Calculated properties

Co₂Lu₂O₇ (I4₁/a) | r2SCAN+U | magnitude of the Co quadrupole coupling constant 132 MHz | highest Co NQR frequency 25.9 MHz
NaO₅TaV (C2/c) | r2SCAN+U | atomic volume 13.1 Å³/atom